{"compound": "tetragonal triiron boride (001) surface", "space_group": "I-4, tetragonal", "method": "r²SCAN", "specific surface energy [J m⁻²]": 2.7}
{"compound": "NaAu3Hf2O6 (11-1) surface", "space_group": "C2/m, monoclinic", "method": "r²SCAN", "specific surface energy [J m⁻²]": 1.0}
{"compound": "Sc4SnSb3", "space_group": "Pm-3m", "system": "(310) surface", "method": "r²SCAN", "specific surface energy [J m⁻²]": 0.9}
{"compound": "cuprous sulfide (02-21) surface", "space_group": "P-3m1, trigonal", "method": "r²SCAN+rVV10", "specific surface energy [J m⁻²]": 0.0}